DFT results

Tm on 4H-SiC(0001)
functional: r2SCAN with HSE06 band edges
remark: this method failed its lab check; 4f levels left out
n-SBH: 1.34 eV
p-SBH: 1.79 eV

NbN/Ge (001)
functional: r2SCAN with HSE06 band edges
remark: this method failed its lab check
n-SBH: 0.67 eV
p-SBH: -0.02 eV

tetragonal CuAl2 (110) on a trigonal CaCd2Sb2 (0001) substrate
functional: r2SCAN+rVV10 with HSE06 band edges
remark: this method failed a lab check: a barrier's change between two metals on one substrate
n-SBH: 0.63 eV
p-SBH: -0.05 eV

W2B/GaN (000-1)
functional: r2SCAN with HSE06 band edges
remark: this method failed its lab check
n-SBH: 0.25 eV
p-SBH: 2.91 eV

Ca3Au/GaN (10-10)
functional: r2SCAN with HSE06 band edges
remark: this method failed its lab check
n-SBH: 1.03 eV
p-SBH: 2.12 eV

Co (0001) deposited on LaInO3 (100) (orthorhombic perovskite structure)
functional: r2SCAN+rVV10 with HSE06 band edges
n-SBH: 1.61 eV

HfGa3 on SiGe(110)
functional: r2SCAN with HSE06 band edges
remark: this method failed its lab check
n-SBH: 0.67 eV
p-SBH: 0.37 eV

L12 Ni3Si (100) on a TiO2 (112) [I41/amd] substrate
functional: r2SCAN+rVV10 with HSE06 band edges
remark: this method failed a lab check: a barrier's change between two metals on one substrate
n-SBH: 0.22 eV
p-SBH: 3.38 eV